Simulation summary

When a Si dangling bond bonded to two C atoms and one N atom near the interface between nitrided SiO2 and 4H-SiC(11-20) (0.6 Å into the 4H-SiC from interface 1, total charge 0, reaction: Si-H → bare Si + H in a nearby bond) is calculated with r²SCAN (remark: one path at one site in one model; the bonds that change differ from those named; the same calculation in HSE06 missed its lab check), the energy barrier from the initial state to the transition state is 3.16 eV, the barrier height for the reverse reaction is 0.52 eV and the reaction energy, ΔE is 2.64 eV.